Calculated properties

With DFT (LDA), we obtain for the (1 0 0) face of CuPdSr3 (#11) (t_film = 14.1 Å) an E_vac − EF of 2.39 eV.

With BEEF-vdW, we obtain for a (010)-oriented film of Ru2LaB2 (ca. 9 Å thick, outermost lanthanum exchanged for yttrium) an E_vac − EF of 4.42 eV.

With DFT (r2SCAN), we obtain for a (010) film of Zr2ZnAl (about 8 Å thick (on the ordered crystal's own axes), with Sn for the outermost Al) an E_vac − EF of 3.45 eV.

Calculations on the (11-20) face of AlCr2C (#160) (t_film = 8.4 Å) with DFT (LDA) yield an E_vac − EF of 3.96 eV.